We ran HSE06 ΔSCF on r²SCAN geometries on the complex formed by substitutional Hf on the Ga site and interstitial O in monoclinic gallium oxide (charge -1, on the Ga site with 6 O at 1.94 to 2.07 Å, atom: Ga with 5 O at 1.89 to 1.91 Å, 1.9 Å from the defect) (remark: such values missed their lab check, which had only other elements) and found that its Ga 2p binding energy shift with respect to the corresponding site in the pristine bulk is -0.98 eV and its Ga 2p core-level shift with respect to the site-averaged pristine bulk value is -0.93 eV.